Calculated properties

[HSE06 on r2SCAN geometries] amorphous mixed oxide of indium, gallium and zinc in the atomic proportions 2:3:1, O atom (bonded to 3 In and 1 Zn; 3.58 Å from the defect) at an O vacancy (charge +2; the missing O was bonded to 4 In; nearest metals In at 2.0 Å, In at 2.3 Å, In at 2.3 Å, In at 2.4 Å and Ga at 3.8 Å) (remark: such values missed their lab check; a learned potential made the glass; includes a lasting rearrangement of the glass): C_Q(¹⁷O) = 1.31 MHz
[rev-vdW-DF2//r2SCAN+rVV10] fluorinated anatase TiO2(101), with 10.3 F per nm², reaction Ti* + F* + SiH4(g) → TiH* + SiH3F(g) at a top Ti atom (originally bonded to 4 O and 2 F), cell area 1.16 nm² (remark: not checked against measurements; a state may be metastable): reaction energy of ligand uptake = 0.66 eV